Task: estimate the PBE result for Fe₃Pt₃ScTa (P-4m2) ((001) in-plane biaxial strain of +2%, no out-of-plane cell relaxation).
Answer: calculated band gap 0.00 eV